DFT results

olivine lithium iron phosphate, element: Li; PBEsol with each end's own U, and no V; mean voltage for removing all the Li, by PBEsol+U: 3.78 V